DFT results

| formula | symmetry | case | theory | calculated band gap [eV] | lab value |
|---|---|---|---|---|---|
| In4GaP4As(100) surface | I-4m2, tetragonal | 4.1 Å thick film | HISS+SOC | 2.3 | - |
| LiC2HO2(010) surface | P-1, triclinic | 14.1 Å thick film | HSE06@PBE | 4.5 | - |
| Bi2Pd | Fm-3m, cubic | - | r2SCAN | 0.0 | Bi2Pd (α, C2/m): band gap = 0 eV (a metal, no gap) |
| BaAl2S4 | I422 | (100) surface, 11.5 Å film | HSEsol+SOC | 4.4 | bulk BaAl2S4 (cubic, Pa-3): band gap = 4.1 eV |